| Compound | Case | Functional | Interatomic distance r(Si-P) for the bond to the departing group [Å] | Magnitude of the unstable-mode frequency [cm^-1] |
|---|---|---|---|---|
| second transition state in the aqueous cleavage of the Si-P bond of SiF3-PH2 (a cluster model of phosphorus-doped silicon) by OH⁻ | 3 further explicit waters, etchant at 1 mol/L, associative path; at this point: Si-P breaks | B3LYP-D4/C-PCM | 3.473 | 72 |
| the second transition state in the aqueous cleavage of the Si-P bond of Si(OH)3-PH2 (a cluster model of phosphorus-doped silicon) by water | 3 further explicit waters, in pure water, associative path; at this point: Si-P breaks and H transfer | B3LYP-D4/C-PCM | 2.980 | 151 |